CaCuO₅Te (C2/c, No. 15) / r2SCAN+U / average volume per atom: 12.5 Å3/atom
La2Ni5Zn5 (Pmmm) / r2SCAN meta-GGA / real relative permittivity (n² − k²) at 633 nm: -6.2 / ε″(633 nm): 17